{"formula": "vanadium aluminium carbide MAX phase", "sg": "P6₃/mmc", "case": "+2% biaxial strain parallel to (0001), zero out-of-plane strain", "experiment": "unstrained V2AlC (MAX phase, P63/mmc): band gap = 0 eV (a metal, no gap)", "xc": "r²SCAN", "theoretical electronic band gap [eV]": 0.0}